Calculated properties

| crystal | case | theory | remark | result |
|---|---|---|---|---|
| the gas-phase protolysis SiF4 + (CH3)3CNH2 → SiF3NHC(CH3)3 + HF | - | r2SCAN-D4//ωB97X-D3(BJ) | - | enthalpy of reaction at 298 K 65.7 kJ mol⁻¹ |
| gas-phase oxidative addition Rh(EtCp)(CO) + CH3OH → RhH(CH3O)(EtCp)(CO) | - | PW6B95-D3(BJ)//ωB97X-D3(BJ) | the same calculation in ωB97M-V missed its lab check on transition metals' reaction enthalpies | enthalpy of reaction at 298 K -51.1 kJ mol⁻¹ |
| gas-phase ligand-exchange reaction VCl4 + SiH2I2 → VCl3I + SiH2ClI | - | PW6B95-D3(BJ)//ωB97X-D3(BJ) | not checked against measurements | enthalpy of reaction at 298 K -13.2 kJ mol⁻¹ |
| gas-phase proton-transfer reaction W(CH3)4(OH)2 + H2O → W(CH3)3(OH)3 + CH4 | - | PW6B95-D3(BJ)//ωB97X-D3(BJ) | the same calculation in ωB97M-V missed its lab check on transition metals' reaction enthalpies | enthalpy of reaction at 298 K -122.5 kJ mol⁻¹ |
| the gas-phase ligand exchange RhCl3 + BBr3 → RhBrCl2 + BBr2Cl | - | PW6B95-D3(BJ)//ωB97X-D3(BJ) | not checked against measurements; a ground state's spin is unsure | enthalpy of reaction at 298 K -37.4 kJ mol⁻¹ |
| the gas-phase oxygen transfer Ir(hfac)(CO) + N2O → IrO(hfac)(CO) + N2 | hfac: hexafluoroacetylacetonate | PW6B95-D3(BJ)//ωB97X-D3(BJ) | the same calculation in ωB97M-V missed its lab check on transition metals' reaction enthalpies; strong spin-orbit coupling is left out | enthalpy of reaction at 298 K -209.8 kJ mol⁻¹ |
| the gas-phase ligand exchange Nb((CH3)3CN)(N(CH3)2)3 + SiH2I2 → Nb((CH3)3CN)(N(CH3)2)2I + SiH2IN(CH3)2 | - | r2SCAN-D4//ωB97X-D3(BJ) | not checked against measurements | enthalpy of reaction at 298 K -94.0 kJ mol⁻¹ |
| the gas-phase oxygen transfer RuCl4 + N2O → RuOCl4 + N2 | - | ωB97M-V//ωB97X-D3(BJ) | this method missed its lab check on transition metals' reaction enthalpies; a ground state's spin is unsure | enthalpy of reaction at 298 K -118.3 kJ mol⁻¹; molar Gibbs energy change on reaction at 100 °C and a pressure of 1 bar -112.0 kJ mol⁻¹; molar Gibbs energy change on reaction at 200 °C and a pressure of 1 bar -111.2 kJ mol⁻¹; molar Gibbs energy change on reaction at 300 °C and a pressure of 1 bar -110.6 kJ mol⁻¹; molar Gibbs energy change on reaction at 400 °C and a pressure of 1 bar -110.2 kJ mol⁻¹ |
| gas-phase protolysis Mo(CH2CHCH2)Cp(CO)2 + HN(CH3)2 → Mo(N(CH3)2)Cp(CO)2 + CH3CHCH2 | - | ωB97M-V//ωB97X-D3(BJ) | this method missed its lab check on transition metals' reaction enthalpies | enthalpy of reaction at 298 K 43.6 kJ mol⁻¹; molar Gibbs energy change on reaction at 100 °C and a pressure of 1 bar 37.1 kJ mol⁻¹; molar Gibbs energy change on reaction at 200 °C and a pressure of 1 bar 35.6 kJ mol⁻¹; molar Gibbs energy change on reaction at 300 °C and a pressure of 1 bar 34.1 kJ mol⁻¹; molar Gibbs energy change on reaction at 400 °C and a pressure of 1 bar 32.6 kJ mol⁻¹ |
| gas-phase ligand exchange MoO2(acac)2 + Zn(C2H5)2 → MoO2(C2H5)(acac) + Zn(C2H5)(acac) | acac: acetylacetonate | r2SCAN-D4//ωB97X-D3(BJ) | not checked against measurements | enthalpy of reaction at 298 K -21.9 kJ mol⁻¹ |
| gas-phase reaction between IrCl(CO)3 and SiH3 yielding Ir(CO)3 and SiH3Cl by abstraction | - | PBE0-D3(BJ)//ωB97X-D3(BJ) | the same calculation in ωB97M-V missed its lab check on transition metals' reaction enthalpies; strong spin-orbit coupling is left out | enthalpy of reaction at 298 K -67.3 kJ mol⁻¹ |
| gas-phase redistribution reaction SiH2(CH3)2 + SiH4 → 2 SiH3CH3 | - | PBE0-D3(BJ)//ωB97X-D3(BJ) | not checked against measurements | enthalpy of reaction at 298 K 2.1 kJ mol⁻¹ |
| gas-phase ligand-exchange reaction Ga(CH3)F2 + Al(CH3)3 → Ga(CH3)2F + Al(CH3)2F | - | ωB97M-V//ωB97X-D3(BJ) | not checked against measurements | enthalpy of reaction at 298 K -99.3 kJ mol⁻¹; molar Gibbs energy change on reaction at 100 °C and a pressure of 1 bar -103.7 kJ mol⁻¹; molar Gibbs energy change on reaction at 200 °C and a pressure of 1 bar -104.8 kJ mol⁻¹; molar Gibbs energy change on reaction at 300 °C and a pressure of 1 bar -105.8 kJ mol⁻¹; molar Gibbs energy change on reaction at 400 °C and a pressure of 1 bar -106.9 kJ mol⁻¹ |
| gas-phase proton-transfer reaction TaH3Br2 + H2 → TaH4Br + HBr | - | PW6B95-D3(BJ)//ωB97X-D3(BJ) | the same calculation in ωB97M-V missed its lab check on transition metals' reaction enthalpies | enthalpy of reaction at 298 K 197.6 kJ mol⁻¹ |
| the gas-phase ligand exchange NiH(tmeda)Cl + SiH4 → NiH2(tmeda) + SiH3Cl | tmeda: tetramethylethylenediamine | r2SCAN-D4//ωB97X-D3(BJ) | not checked against measurements; a ground state's spin is unsure | enthalpy of reaction at 298 K 37.5 kJ mol⁻¹ |
| gas-phase reaction Hf(N(CH3)2)3Cp + cyclo[NHSiH2NHSiH2] → Hf(NHSiH2NHSiH2(cyclo[CHCHCHCHCH]))(N(CH3)2)3 | second reactant: a molecular model of a silazane ring of two Si; surface modeled: silicon nitride | PW6B95-D3(BJ)//ωB97X-D3(BJ) | not checked against measurements; the new group bends back onto the metal, which a surface may not allow; a structure keeps a stray imaginary mode | enthalpy of reaction at 298 K -5.7 kJ mol⁻¹ |
| the gas-phase ligand exchange Zr(N(CH3)2)4 + AlH3 → ZrH(N(CH3)2)3 + AlH2(N(CH3)2) | - | r2SCAN-D4//ωB97X-D3(BJ) | not checked against measurements | enthalpy of reaction at 298 K -6.9 kJ mol⁻¹ |
| gas-phase abstraction Co(EtCp)2 + OH → Co(cyclo[C(CHCH3)CHCHCHCH])(EtCp) + H2O | - | ωB97M-V//ωB97X-D3(BJ) | this method missed its lab check on transition metals' reaction enthalpies | enthalpy of reaction at 298 K -127.7 kJ mol⁻¹; molar Gibbs energy change on reaction at 100 °C and a pressure of 1 bar -135.2 kJ mol⁻¹; molar Gibbs energy change on reaction at 200 °C and a pressure of 1 bar -136.6 kJ mol⁻¹; molar Gibbs energy change on reaction at 300 °C and a pressure of 1 bar -137.9 kJ mol⁻¹; molar Gibbs energy change on reaction at 400 °C and a pressure of 1 bar -139.1 kJ mol⁻¹ |
| gas-phase ligand exchange via proton transfer TaF5 + CH3C(O)OH → Ta(CH3C(O)O)F4 + HF | - | ωB97M-V//ωB97X-D3(BJ) | this method missed its lab check on transition metals' reaction enthalpies | enthalpy of reaction at 298 K -18.1 kJ mol⁻¹; molar Gibbs energy change on reaction at 100 °C and a pressure of 1 bar -6.6 kJ mol⁻¹; molar Gibbs energy change on reaction at 200 °C and a pressure of 1 bar -3.4 kJ mol⁻¹; molar Gibbs energy change on reaction at 300 °C and a pressure of 1 bar -0.3 kJ mol⁻¹; molar Gibbs energy change on reaction at 400 °C and a pressure of 1 bar 2.7 kJ mol⁻¹ |
| gas-phase proton-transfer reaction In(NH2)F2 + NH3 → In(NH2)2F + HF | - | PBE0-D3(BJ)//ωB97X-D3(BJ) | - | enthalpy of reaction at 298 K 39.5 kJ mol⁻¹ |
| the gas-phase protolysis AlH(CH3)2 + PH3 → Al(CH3)2(PH2) + H2 | - | PBE0-D3(BJ)//ωB97X-D3(BJ) | - | enthalpy of reaction at 298 K -42.5 kJ mol⁻¹ |
| the gas-phase protolysis Zn(C2H5)2 + H2O2 → Zn(C2H5)(OOH) + C2H6 | - | ωB97M-V//ωB97X-D3(BJ) | - | enthalpy of reaction at 298 K -79.5 kJ mol⁻¹; molar Gibbs energy change on reaction at 100 °C and a pressure of 1 bar -78.6 kJ mol⁻¹; molar Gibbs energy change on reaction at 200 °C and a pressure of 1 bar -78.3 kJ mol⁻¹; molar Gibbs energy change on reaction at 300 °C and a pressure of 1 bar -78.0 kJ mol⁻¹; molar Gibbs energy change on reaction at 400 °C and a pressure of 1 bar -77.6 kJ mol⁻¹ |
| gas-phase ligand exchange Ru(acac)2(CO)2 + AlH3 → RuH(acac)(CO)2 + AlH2(acac) | acac: acetylacetonate | ωB97M-V//ωB97X-D3(BJ) | not checked against measurements | enthalpy of reaction at 298 K -190.7 kJ mol⁻¹; molar Gibbs energy change on reaction at 100 °C and a pressure of 1 bar -205.2 kJ mol⁻¹; molar Gibbs energy change on reaction at 200 °C and a pressure of 1 bar -209.9 kJ mol⁻¹; molar Gibbs energy change on reaction at 300 °C and a pressure of 1 bar -214.6 kJ mol⁻¹; molar Gibbs energy change on reaction at 400 °C and a pressure of 1 bar -219.4 kJ mol⁻¹ |
| gas-phase ligand-exchange reaction Sn(CH3)4 + Zn(C2H5)2 → Sn(C2H5)(CH3)3 + Zn(C2H5)(CH3) | - | ωB97M-V//ωB97X-D3(BJ) | not checked against measurements | enthalpy of reaction at 298 K -8.9 kJ mol⁻¹; molar Gibbs energy change on reaction at 100 °C and a pressure of 1 bar -16.5 kJ mol⁻¹; molar Gibbs energy change on reaction at 200 °C and a pressure of 1 bar -18.3 kJ mol⁻¹; molar Gibbs energy change on reaction at 300 °C and a pressure of 1 bar -20.1 kJ mol⁻¹; molar Gibbs energy change on reaction at 400 °C and a pressure of 1 bar -21.8 kJ mol⁻¹ |